DFT results

LiSmSe2 (I41/amd) / r2SCAN+rVV10 / formation energy per atom: -1.93 eV atom⁻¹
(1 1 2) FeGe$_3$Pr surface (I4mm, tetragonal) / DFT-r2SCAN / surface energy per unit area: 1.02 J m-2